First-principles data

RuTlOCl4, tellurium substituting for chlorine (Te_Cl) in a sheet, substitution level 1/16
functional: HISS
remark: doubtful
electron work function: 7.24 eV

ZnCuMo2O8 (P-1, #2)
functional: DFT (r2SCAN)
magnetic moment per atom: 0.08 Bohr magnetons per atom

Mo2Ir5Pt (Amm2), neutral Pt-on-Ir antisite (site 3 of 3), 32-atom cell
functional: hybrid DFT (HSE06)
DOS within ~0.4 eV of E_F: 0.567 states/eV per atom

Na4LiSbO5 (Cm, #8)
functional: N12
excess enthalpy over a mechanical mixture of C2/m Li5SbO5 and C2/m Na5SbO5: 34.10 meV/atom

Mg3Ga (R-3m, #166)
functional: DFT-PBEsol
formation enthalpy: -0.09 eV/atom

Zr3NbSi4C8 (Pm), neutral Si vacancy (site 4 of 4), 32-atom cell
functional: DFT (r2SCAN)
average outward breathing displacement of the defect's nearest neighbours: 0.368 Å
maximum host-atom displacement: 0.963 Å

Mg4Au5Cu (P4/mmm, #123), manganese substituting for magnesium (Mn_Mg) (14-fold site), with 25% manganese
functional: PBEsol+DMFT
maximum long-time d-shell magnetic moment in the paramagnetic phase: 3.887 Bohr magnetons
largest instantaneous d-shell magnetic moment: 3.971 Bohr magnetons

Hg7ZnTe8 (Amm2, #38), gold substituting for mercury (Au_Hg) (site 2 of 4), substitution level 1/14
functional: optB88-vdW
remark: doubtful: it includes the strain energy of another functional's geometry
ΔE_sub: 0.51 eV